crystal, symmetry, case, functional, remark, result
GaN, -, "W substituting for Ga, charge +3, atom: Ga with 4 N at 1.91 to 2.08 Å, 3.3 Å from the defect", HSE06 ΔSCF on r2SCAN geometries, "such values missed their lab check, which had only other elements", ΔBE(Ga 2p) vs. defect-free bulk 1.43 eV
cuprite (Cu2O), -, Ru substituting for Cu, DD-RSH-CAM, this charge state isn't settled, "shortest Ru–O bond length, q = +3 1.93 angstrom; distance of the Ru atom from the lattice site, charge +3 0.01 angstrom; shortest Ru–O bond length, q = +1 1.95 angstrom; distance of the Ru atom from the lattice site, charge +1 0.00 angstrom; shortest Ru–O bond length, q = 0 1.97 angstrom; distance of the Ru atom from the lattice site, charge 0 0.00 angstrom"
zinc-blende InP, F-43m, "vacancy of In, net spin 1 μB at charge -2 and 0 μB at charge -3", r2SCAN, "such barriers missed their lab check, and real ones can be far lower", "classical thermal barrier for electron capture from the 1D configuration-coordinate model, starting charge state -2 0.00 eV"
"Cu single atom + V_S(top) + V_S(bottom), nearest pair, in free-standing 1T-TiS2 monolayer", -, -, RPBE on r2SCAN+rVV10 geometries, not checked against measurements; the empty opening is metastable; assumes that the spin changes freely, through-sheet diffusion barrier from the deepest site 1.03 eV
gaseous Zr(NMe2), -, -, PBE0-D3(BJ), a ground state's spin is unsure, "R(Zr-N), central atom-ligand 1.971 angstrom; intrinsic atomic orbital charge on the central Zr 0.18 e; q(Zr) of the central atom from Bader analysis 0.53 e"
bimolecular gas-phase exchange SiH(CH3)3 + Al(CH3)3 → Si(CH3)4 + AlH(CH3)2, -, -, PBE0-D3(BJ)//ωB97X-D3(BJ), not checked against measurements, activation enthalpy at 298 K relative to the separated reactants on the singlet surface 78.9 kJ/mol
2×1-reconstructed Ge(100) with both atoms of each dimer terminated by one H apiece, -, "reaction Ge-H* + SiH2Cl2 → Ge-SiH2Cl* + HCl, supercell area 1.28 nm², p_gas = 10 Pa", transition-state theory on rev-vdW-DF2//r2SCAN+rVV10, this method missed its lab check on sticking probabilities; with estimated vibrations, "log10 of net reaction events per site per second at 150 °C, disregarding competing reactions -14.7; log10 of net reaction events per site per second at 250 °C, disregarding competing reactions -11.7; log10 of net reaction events per site per second at 350 °C, disregarding competing reactions -9.7; log10 of net reaction events per site per second at 450 °C, disregarding competing reactions -8.2"
"SiClCH2CHCH2 on the silicon-terminated IrSi(011) surface, Miller index referred to axes b < a < c", -, -, rev-vdW-DF2, -, "sum of net atomic Bader charges over the adsorbate 0.00 e; work-function difference between the surface with and without the adsorbate, one adsorbate per 1.57 nm² -0.20 eV; highest unscaled harmonic adsorbate frequency ω_max 3005 1/cm"
P at the Mo(110)/TiN(111) coincidence interface with Ti-terminated TiN, -, "1 solute per 0.98 nm², 14:13 surface unit cell match, twist angle 0.8°, TiN strain 0.2% and -2.7%", r2SCAN, "not checked against measurements; an idealized interface, with no sites tried inside the TiN", "E_seg^FS, solute from a bulk substitutional site in Mo to the TiN fracture surface (negative = binding) -2.25 eV"
"silicon dangling bond with two Si neighbors and one O neighbor, near the interface between Si(001) and SiO2", -, "1.2 Å into the Si from interface 1, total charge 0, reaction: Si• + NH3 → Si-NH2 + H", LC-ωPBE, "one path at one site in one model; the released atom ends up bonded, not free; an end point may not be fully relaxed; more than one step, with one saddle converged; not checked against measurements", energy barrier from the initial state to the transition state 0.41 eV
amorphous InGaZnO_x (In/Ga/Zn molar ratio 4/2/3), -, "O atom (bonded to 3 In and 1 Zn; 3.77 Å from the defect) at interstitial H (charge -1; as a hydroxyl; nearest metals Zn at 2.7 Å, Ga at 2.7 Å, Zn at 2.7 Å, In at 2.8 Å and In at 3.0 Å)", HSE06 on r2SCAN geometries, "such values missed their lab check; a learned potential made the glass; metals trap two of the electrons, and in HSE06 such forms are almost never as stable as charge +1; includes a lasting rearrangement of the glass", nuclear quadrupole coupling constant C_Q of ¹⁷O 2.27 MHz
the gas-phase reaction cod → cyclo[CCCH2CH2CHCHCH2CH2] + H2, -, "cod: 1,5-cyclooctadiene", r2SCAN+rVV10//PBE0-D3(BJ), not checked against measurements, reaction enthalpy ΔrH at T = 298 K 204.0 kJ/mol